Computed values

α-cristobalite SiO2(101) with 4.9 single silanols per nm², C atom (in C9H17N2Zr; bonded to 3 H and N; one of 4 alike) of the adsorbed product of the step O-H* + ZrCp(NMe2)3 → O-Zr(C5H5)(NMe2)2* + HNMe2, coverage 0.61 per nm² | PBEsol ΔSCF on r2SCAN+rVV10 geometries (remark: not checked against measurements; the product may have lower forms) | core-level C 1s binding-energy shift (relative to C bonded to 3 H and N in gaseous ZrCp(NMe2)3): 0.28 eV